First-principles data

compound & theory & remark & ΔHr(T = 298 K) [kJ mol⁻¹] & reaction Gibbs free energy (T = 100 °C, p = 1 bar) [kJ mol⁻¹] & reaction Gibbs free energy (T = 200 °C, p = 1 bar) [kJ mol⁻¹] & reaction Gibbs free energy (T = 300 °C, p = 1 bar) [kJ mol⁻¹] & reaction Gibbs free energy (T = 400 °C, p = 1 bar) [kJ mol⁻¹] \\
\hline
protolytic elimination of HBr from WBr5 + HCl to form WBr4Cl in the gas phase & ωB97M-V//ωB97X-D3(BJ) & this method missed its lab check on transition metals' reaction enthalpies; strong spin-orbit coupling is left out & -1.4 & -2.5 & -3.0 & -3.5 & -4.0 \\